Calculated properties

Crystal  Symmetry  System  Functional  Remark  Result
HfB  Cmcm  -  WC  -  density of states within about 0.2 eV of the Fermi level 0.545 states/eV per atom; mean Fermi velocity 4.178 10⁵ m/s
AgBaO4  #2  -  r2SCAN  -  calculated smallest direct gap 1.145 eV
SnGe  C2/m  at 2 GPa  r²SCAN+rVV10  -  density of states within about 0.2 eV of the Fermi level 0.009 states/eV per atom
fergusonite lutetium tantalate  #15  -  MS0  -  formation energy -3.39 eV/atom
Al3GaIn2P6  #115  -  PET-OMAD-S+D3(BJ) (machine-learned potential)  -  shear modulus (Hill average) 36.39 GPa; Young's modulus (Hill average) 94.96 GPa; elastic constant C11 139.5 GPa; elastic constant C12 38.91 GPa; elastic constant C13 64.83 GPa; elastic constant C33 113.2 GPa
ClPSe  #156  -  HSE06+D3  -  volume 22.1 Å³/atom
Ag2Ga2La  #139  -  revTPSS  doubtful: it includes the strain energy of another functional's geometry  formation energy -0.44 eV/atom
CsFr2H4Pt2Rb  #38  -  PET-MAD-S 1.6 (machine-learned potential)  -  highest zone-centre vibration of the computed cell 2043 cm⁻¹; energy of mixing from Fr3CsPt2H4 and CsRb3Pt2H4 in the Amm2 structure 7.881 meV/atom
VSn2S5Se  P3m1  on the lattice of ZrSn2S5Se  rVV10  -  mean distance to the nearest neighbour 2.590 Å; mean distance from the V site to its 6 nearest neighbours 2.545 Å
K3RbSeTe  R3m  -  PBEsol  doubtful  hole mass (harmonic mean over directions) 2.135 m_e
Bi2N  #166  -  HSE06+D3(BJ)  -  formation energy 0.75 eV/atom
Au2LaSn2  #139  -  HSE06  -  calculated band gap 0.00 eV
CaCl2N2Sr3  #166  -  PBEsol  -  volume 21.3 Å³/atom
Ba4GeO8Si  #31  at 8 GPa  PBEsol  without LO-TO splitting  highest zone-center phonon frequency 929 cm-1
Cd3Zn2S4Te  R3m  -  r2SCAN  -  lowest optical phonon at the zone centre (negative if imaginary) 28.20 cm⁻¹
MoO4S4W3  #6  -  r²SCAN+D3(BJ)  -  lowest optical phonon at the zone centre (negative if imaginary) 19.07 cm⁻¹
ordered W0.5Mo0.5Al  #47  -  LDA  doubtful  mean Fermi velocity 5.935 10⁵ m/s
TiSe2 (titanium diselenide)  #61  -  PBEsol  -  lowest optical phonon at the zone centre (negative if imaginary) 57.86 cm⁻¹
CaLa2O6Zr  #146  -  PBEsol  -  elastic constant C13 64.48 GPa; elastic constant C33 124.1 GPa; elastic constant C44 53.85 GPa; Poisson's ratio (Hill average) 0.288; longitudinal speed of sound in a polycrystal 5.715 km/s; transverse speed of sound in a polycrystal 3.116 km/s
Cd3S4Sn  #123  -  rSCAN  -  formation energy -0.61 eV/atom
AuS2Sc  #156  -  HISS+SOC  -  lowest optical phonon at the zone centre (negative if imaginary) -82.61 cm⁻¹
c-boron nitride  -  +1% biaxial strain in the (111) plane, other dimensions held  r2SCAN  -  mean distance to the nearest neighbour 1.565 Å; shortest distance from N to its first shell of neighbours 1.565 Å; longest distance from N to its first shell of neighbours 1.578 Å
Al3LaPd2  #191  -  PET-OMAD-S (machine-learned potential)  -  shear modulus (Hill average) 51.19 GPa; Young's modulus (Hill average) 131.3 GPa; elastic constant C11 158.1 GPa; elastic constant C12 55.79 GPa; elastic constant C13 73.26 GPa; elastic constant C33 195.9 GPa
BaSrCu3O5  Amm2  -  PBEsol  -  volume 13.8 Å³/atom